indium gallium zinc oxide (InGaZnO4) in P2/m, Hf-vacancy pair (Hf_In–V_Ga), ordered cation arrangement, at the In site with 6 O nearest neighbours, mean distance 2.19 Å, net magnetization 1 μB in charge state -1 and 0 μB in charge state -2 | r2SCAN + one-dimensional multiphonon theory with HSE06 coupling (remark: from an extrapolated curve; near or past the s-wave limit, so it only shows fast capture; such values missed their lab check badly, and real capture can be far faster) | hole trapping cross-section at 300 K, direct multiphonon mechanism, trap charge -2 before capture 2.3e-14 cm²
3C-carborundum in F-43m, Fe substituting for Si, total magnetic moment 4 μB for q = 0 and 5 μB for q = -1 | r2SCAN + one-dimensional multiphonon theory with HSE06 coupling (remark: from an extrapolated curve; other routes probably dominate; such values missed their lab check badly, and real capture can be far faster) | hole trapping cross-section at 300 K, direct multiphonon mechanism, trap charge -1 before capture 2.4e-16 cm²
β-trisilicon tetranitride, Al-C pair (Al_Si–C_Si), total magnetic moment 0 μB for q = -1 and 1 μB for q = -2 | HISS + one-dimensional multiphonon theory with HSE06 coupling (remark: the pair isn't bound at some charges; such values missed their lab check badly, and real capture can be far faster) | direct multiphonon electron capture cross-section at 300 K, charge state -1 5.2e-20 cm²
wurtzite GaN in P63mc, Cd on Ga's site next to Mg on Ga's site, net spin 1 μB at charge -1 and 0 μB at charge -2 | r2SCAN + one-dimensional multiphonon theory with HSE06 coupling (remark: the pair isn't bound at some charges; from an extrapolated curve; other routes probably dominate; such values missed their lab check badly, and real capture can be far faster) | hole trapping cross-section at 300 K, direct multiphonon mechanism, trap charge -2 before capture 3.3e-16 cm²
zinc monoxide (ZnO), Cu-H pair (Cu_Zn–H_i), total magnetic moment 1 μB for q = +1 and 0 μB for q = 0 | DD-r2SCAN + one-dimensional multiphonon theory with HSE06 coupling (remark: such values missed their lab check badly, and real capture can be far faster) | direct multiphonon electron capture cross-section at 300 K, charge state +1 8.7e-14 cm²
quartz (silicon(IV) oxide) in P3221, F-H pair (F_O–H_i), total magnetic moment 1 μB for q = +1 and 0 μB for q = 0 | HSE06 + one-dimensional multiphonon theory (remark: one charge is never the lowest (negative U); one vibration describes it poorly; from an extrapolated curve; other routes probably dominate; such values missed their lab check badly, and real capture can be far faster) | hole trapping cross-section at 300 K, direct multiphonon mechanism, trap charge 0 before capture 2.8e-17 cm² | hole trapping cross-section at 150 K, direct multiphonon mechanism, trap charge 0 before capture 1.6e-17 cm² | hole trapping cross-section at 450 K, direct multiphonon mechanism, trap charge 0 before capture 4.8e-17 cm² | hole capture coefficient C_p at 300 K by direct multiphonon capture, initial charge state 0 1.6e-10 cm³/s | activation energy of the hole capture cross section near 300 K for charge state 0 0.03 eV
cubic Y2O3 in Ia-3, Ca on Y's site, on the Y site with 6 O neighbours at a mean 2.28 Å, net spin 1 μB at charge 0 and 0 μB at charge -1 | HSE06 + one-dimensional multiphonon theory (remark: the same atoms are lower as another defect; the host also self-traps holes; from an extrapolated curve; near or past the s-wave limit, so it only shows fast capture; such values missed their lab check badly, and real capture can be far faster) | hole trapping cross-section at 300 K, direct multiphonon mechanism, trap charge -1 before capture 4.7e-14 cm² | hole trapping cross-section at 150 K, direct multiphonon mechanism, trap charge -1 before capture 7e-14 cm² | hole trapping cross-section at 450 K, direct multiphonon mechanism, trap charge -1 before capture 3.7e-14 cm² | hole capture coefficient C_p at 300 K by direct multiphonon capture, initial charge state -1 3.2e-07 cm³/s | activation energy of the hole capture cross section near 300 K for charge state -1 -0.01 eV
ordered Hf0.5Zr0.5O2 in Pc, Si-vacancy pair (Si_Hf–V_O), 2Hf+2Zr-coordinated O site (mean 2.19 Å), net spin polarization 1 μB in the +1 charge state and 0 μB in the 0 charge state, 0 state taken in its metastable configuration | HSE06 + one-dimensional multiphonon theory (remark: one charge is never the lowest (negative U); other routes probably dominate; such values missed their lab check badly, and real capture can be far faster) | direct multiphonon electron capture cross-section at 300 K, charge state +1 2.5e-15 cm² | direct multiphonon electron capture cross-section at 150 K, charge state +1 3e-15 cm² | direct multiphonon electron capture cross-section at 450 K, charge state +1 2.7e-15 cm² | direct multiphonon rate coefficient for electron capture at T = 300 K into the defect with initial charge q = +1 2.2e-08 cm³/s | activation energy of the electron capture cross-section near 300 K, charge state +1 0.00 eV